First-principles data

Compound  Symmetry  System  Functional  Remark  ¹⁴N principal hyperfine coupling constant (smallest in magnitude) [MHz]  Intermediate-magnitude principal value of the ¹⁴N hyperfine tensor [MHz]  ¹⁴N HFC tensor principal value of greatest magnitude [MHz]  Core contribution to A_iso(¹⁴N) [MHz]
beta-Ga₂O₃  -  N_O-S_O associate, charge 0, spin 1/2, on the O site with 3 Ga at a mean 1.91 Å and the O site with 3 Ga at a mean 1.87 Å, about C1 symmetry, nucleus: N with 3 Ga at 1.86 to 1.94 Å, part of the defect and with the most spin  HSE06  this charge is never the stable one  -7.49  -7.57  115  -41.5
wurtzite AlN  -  Sc_Al-V_N associate, charge -2, spin 1/2, about C1 symmetry, nucleus: N with 4 Al at 1.86 to 1.97 Å, 3.53 Å from the atom with the most spin  HSE06  -  24.0  24.1  30.8  -1.77
hexagonal BN  -  Al_B-Be_B associate, at the measured lattice, charge +1, spin 1, about C1 symmetry, nucleus: N with 1 B at 1.42 Å, 1 Be at 1.58 Å and 1 Al at 1.79 Å, with the most spin  HSE06  -  -6.71  -7.03  45.4  -17.5
beta-Si₃N₄  P6₃/m  Hg_Si center, charge +1, spin 3/2, about C1 symmetry, nucleus: N with 2 Si at 1.71 to 1.73 Å and 1 Hg at 2.06 Å, 3.45 Å from the atom with the most spin  HSE06  the ground state is unsure  -0.81  -3.38  27.8  -11.1
wurtzite GaN  P6₃mc  Mo_Ga center, charge +2, spin 1/2, about Cs symmetry, nucleus: N with 1 Mo at 1.93 Å and 3 Ga at 2.03 Å, 1.93 Å from the atom with the most spin  HSE06  -  3.11  -4.68  -5.54  -1.15
C  Fd-3m  Be on C's site next to N on C's site, charge 0, spin 1/2, about Cs symmetry, nucleus: N with 3 C at 1.50 to 1.51 Å and 1 Be at 1.62 Å, part of the defect, 2.75 Å from the atom with the most spin  HSE06  -  -0.67  -1.73  -1.88  -0.17